Computed values

We ran GFN1-xTB (tight binding) on Ag7Al (Fm-3m) and found that its v_L (polycrystal) is 3.867 km s⁻¹, its shear sound speed (polycrystalline) is 1.509 km s⁻¹ and its θ_D^el is 192.7 K.
When Hf3ZrO8 (P1) is calculated with DFT (PBEsol), the v_L (polycrystal) is 6.233 km s⁻¹, the shear sound speed (polycrystalline) is 3.436 km s⁻¹ and the θ_D^el is 511.4 K.
When PtSiGe (Pmn2_1) is calculated with DFT (PBEsol), the v_L (polycrystal) is 4.826 km s⁻¹, the shear sound speed (polycrystalline) is 2.513 km s⁻¹ and the θ_D^el is 328.4 K.
We ran DFT (PBEsol) on BaSrPtI (P2_1/m) and found that its v_L (polycrystal) is 2.721 km s⁻¹, its shear sound speed (polycrystalline) is 1.464 km s⁻¹ and its θ_D^el is 150.8 K.
We ran PET-OMat-S (machine-learned potential) on HfTiNi4 (F-43m) and found that its v_L (polycrystal) is 5.339 km s⁻¹, its shear sound speed (polycrystalline) is 2.737 km s⁻¹ and its θ_D^el is 387.3 K.
We ran PET-MAD-S 1.6 (machine-learned potential) on Ti3W5 (Im-3m) and found that its v_L (polycrystal) is 4.568 km s⁻¹, its shear sound speed (polycrystalline) is 2.092 km s⁻¹ and its θ_D^el is 278.7 K.
We ran PET-MAD-S 1.6 (machine-learned potential) on AlGa3N3P (Cm) and found that its v_L (polycrystal) is 7.350 km s⁻¹, its shear sound speed (polycrystalline) is 4.151 km s⁻¹ and its θ_D^el is 582.5 K.
When YScAg2 (Fm-3m) is calculated with PET-OMat-S (machine-learned potential), the v_L (polycrystal) is 3.804 km s⁻¹, the shear sound speed (polycrystalline) is 1.755 km s⁻¹ and the θ_D^el is 209.2 K.
We ran DFT (PBEsol) on CuMn2InS4 (I-42m) and found that its v_L (polycrystal) is 4.692 km s⁻¹, its shear sound speed (polycrystalline) is 2.190 km s⁻¹ and its θ_D^el is 270.5 K.
When MgHf3N (Pm-3m) is calculated with SevenNet-0 (machine-learned potential), the v_L (polycrystal) is 4.785 km s⁻¹, the shear sound speed (polycrystalline) is 2.452 km s⁻¹ and the θ_D^el is 309.5 K.
When Ba2Rh2Si3Ge3 (C2) is calculated with DFT (PBEsol), the v_L (polycrystal) is 4.895 km s⁻¹, the shear sound speed (polycrystalline) is 2.693 km s⁻¹ and the θ_D^el is 330.8 K.
When LiNbOsGe (F-43m) is calculated with MACE-MPA-0+D3(BJ) (machine-learned potential), the v_L (polycrystal) is 5.659 km s⁻¹, the shear sound speed (polycrystalline) is 2.644 km s⁻¹ and the θ_D^el is 367.7 K.
We ran PET-MAD-S 1.6 (machine-learned potential) on MgYIr4 (F-43m) and found that its v_L (polycrystal) is 4.604 km s⁻¹, its shear sound speed (polycrystalline) is 2.323 km s⁻¹ and its θ_D^el is 300.9 K.
We ran PET-OMat-S (machine-learned potential) on LiLaScCd (F-43m) and found that its v_L (polycrystal) is 3.501 km s⁻¹, its shear sound speed (polycrystalline) is 1.697 km s⁻¹ and its θ_D^el is 191.4 K.
We ran DFT (PBEsol) on Nb5Mo3C4 (Cm) and found that its v_L (polycrystal) is 7.175 km s⁻¹, its shear sound speed (polycrystalline) is 4.044 km s⁻¹ and its θ_D^el is 566.7 K.
We ran PET-OMAD-S (machine-learned potential) on GaB3N4 (P-43m) and found that its v_L (polycrystal) is 11.52 km s⁻¹, its shear sound speed (polycrystalline) is 7.031 km s⁻¹ and its θ_D^el is 1201 K.